DFT results

Q: What does DFT (r2SCAN) give for Be migration by the vacancy mechanism in RuSi (space group Pm-3m) (on Si's site, paired with a vacancy of Si)?
A: The Q_Bader(Be), lowest-energy state is 1.57 e, the m_Be, lowest-energy state is 0 μ_B, the relaxation volume in the lowest-energy state is -9.9 Å³, the shortest Be-Ru distance in the lowest-energy state is 2.51 angstrom and the shortest Be-Si distance in the lowest-energy state is 2.84 angstrom.

Q: What does PBE0-D3(BJ)/SMD//B3LYP-D4 with no outer waters give for the aqueous conversion of [Te(C4H4O6)(OH)2] (seesaw, singlet, ligand bound by 1 alcohol O and 1 carboxyl O, protonated at alcohol O and carboxyl O) to [Te(C4H4O6)(OH)2(H2O)] (square pyramidal, singlet, ligand bound by 1 alcohol O and 1 carboxyl O, protonated at alcohol O and carboxyl O) (balanced by liquid water; ligand, in any protonation state: L-tartrate) (remark: not checked against measurements)?
A: The standard Gibbs energy change at 25 °C is 10.5 kJ/mol.

Q: What does hybrid DFT (HSE06) give for Zn on Sn's site next to a vacancy of O in rutile SnO2 (space group P42/mnm) (charge +1, spin 1/2, about Cs symmetry, nucleus: Sn with 5 O at 1.95 to 2.04 Å, 3.93 Å from the atom with the most spin) (remark: the isotropic part lacks core polarization)?
A: The A(¹¹⁹Sn) principal value (smallest in magnitude) is 10.1 MHz, the A(¹¹⁹Sn) principal value (middle in magnitude) is 10.8 MHz and the largest-magnitude principal value of the ¹¹⁹Sn hyperfine tensor is 11.2 MHz.

Task: estimate the r²SCAN on HSE06 geometries result for sulfur replacing oxygen in HZO (space group No. 7) (polar orthorhombic phase, Hf and Zr in alternate (001) planes, charge +3, spin 1/2, on the O site with 2 Hf and 1 Zr at a mean 2.11 Å, about C1 symmetry, nucleus: Hf with 6 O at 1.97 to 2.31 Å and 1 S at 2.51 Å, 2.51 Å from the atom with the most spin) (remark: this charge is never the stable one).
Answer: local spin population from Voronoi analysis 0.091 electrons

Task: estimate the ωB97M-V/SMD//B3LYP-D4 result for the aqueous cleavage of the Si-Si bond of Si(SiH3)2(OH)-SiH3 (a cluster model of silicon) by OH⁻ (4 further explicit waters, etchant at 1 mol/L, associative path) (remark: this method missed its lab check).
Answer: in vacuo electronic energy contribution to the free energy of activation at 25 °C 76.0 kJ/mol, implicit solvation term in ΔG‡ (25 °C) -24.9 kJ/mol, ZPE part of the Gibbs barrier (25 °C) -13.4 kJ/mol, ΔH‡_thermal (25 °C, excl. ZPE) -1.2 kJ/mol and entropic contribution (−TΔS‡) to the Gibbs free energy of activation at 25 °C 2.5 kJ/mol

Task: estimate the one-shot HSE06 on r²SCAN+rVV10 orbitals and geometries result for a free-standing (101) film of 6 cation layers cut from polar orthorhombic (Pmn21) HfO2 (indexed on a 3.4 × 5.1 × 3.8 Å cell, with 2 H2O taken up on each face per 26 Å² cell, faces named by its polarization as cut) (remark: the same calculation in r2SCAN+rVV10 missed its lab check; the film left that phase as it relaxed, and what it became depends on the search; rough, as the bare film leaves this phase).
Answer: E_ads per H₂O on the clean slab (negative if exothermic) -1.065 eV

Q: What does HSE06 on r²SCAN geometries give for an O atom (neighbours Zn at 1.98 Å (which has 5 O), In at 2.07 Å (6 O), In at 2.08 Å (4 O); 2.6 Å from the defect) at an O vacancy with one H 3.4 Å away (charge 0; as H on metal; the missing O was bonded to 3 In and 1 Zn; the metals nearest to the vacant site are Ga at 1.7 Å, In at 1.8 Å, In at 2.3 Å, Zn at 2.9 Å and In at 3.6 Å) in amorphous multicomponent oxide with In, Ga and Zn cations in a mole ratio of 2:1:1 (remark: not checked against measurements; a learned potential made the glass; this form is never the stable one in HSE06)?
A: The A_iso(¹⁷O) is -50.7 MHz, the ¹⁷O HFC tensor principal value of least magnitude is -38.1 MHz, the intermediate-magnitude principal value of the ¹⁷O hyperfine tensor is -38.6 MHz and the ¹⁷O hyperfine principal value (largest in magnitude) is -75.4 MHz.

Q: What does harmonic transition-state theory on RPBE//rev-vdW-DF2 give for fluorine transfer to the surface (WF₆* → WF₅* + F*) on tetragonal WSi₂(112) with Si termination and an initial F adatom density of 14.5 nm⁻² (surface cell area 1.24 nm²) (remark: the barrier may be too high, as the path starts above the reactants' lowest state; the surface itself rearranges; counts from the reactant's rearranged layer; the top may be too high, as its layer is in a higher form than the reactant's; may include a further rebuilding of the surface; no saddle, and the path may rise further; may be too fast, as any rise to the separated fragments isn't counted)?
A: The common logarithm of the reaction probability per surface collision from the gas phase at 300 °C, layer blocking not included is -13.6.

Q: What does transition-state theory on rev-vdW-DF2 with r²SCAN+rVV10's prefactor give for a single Si adatom on bare GaAs(110) (remark: the same calculation in r2SCAN+rVV10 missed its lab check on barriers; the adatom is metastable, as it's lower once it enters or rearranges the surface)?
A: The hop frequency per pathway in the easiest direction at 25 °C is 36000 s⁻¹, the hop frequency per pathway in the easiest direction at 100 °C is 1.5e+06 s⁻¹, the hop frequency per pathway in the easiest direction at 250 °C is 1.1e+08 s⁻¹ and the hop frequency per pathway in the easiest direction at 400 °C is 1.1e+09 s⁻¹.

Q: What does RPBE give for a Ga dangling bond back-bonded to three N atoms near the interface of SiO₂ on the polar faces of GaN (0.7 Å into the GaN from interface 1, the Ga face, (0001), of GaN against SiO2, total charge 0, reaction: among the atoms of Ga-F + H2O, a step that breaks Ga-O, Ga-F and O-H and forms Ga-O, Ga-O and F-H) (remark: one path at one site in one model; a more direct path may be much lower; an end point may not be fully relaxed; may include a change elsewhere in the stack; not checked against measurements)?
A: The energy of the transition state with respect to a lone neutral passivated site and a free H₂O molecule is 0.61 eV.

Q: What does r²SCAN+rVV10 give for monoclinic (P21/c) Hf0.5Zr0.5O2 with Pr on 6.25% of the cation sites and compensating vacancies on 1.56% of the O sites (stress-free, one quasi-random Hf15Zr15Pr2O63 cell) (remark: not checked against measurements; 4f levels left out)?
A: The calculated band-gap energy (counting any defect levels) is 4.06 eV.

Q: What does optB88-vdW//rev-vdW-DF2 give for I* on Si-terminated CoSi₂(111) with CO* preadsorbed at a coverage of 3.6 nm⁻² (surface cell area 1.12 nm²) (remark: the same calculation in rev-vdW-DF2 missed its lab check on clean surfaces)?
A: The ΔE_ads (negative for stable adsorption) is -2.24 eV and the adsorption energy penalty vs. the clean surface (positive = weaker binding) is 0.22 eV.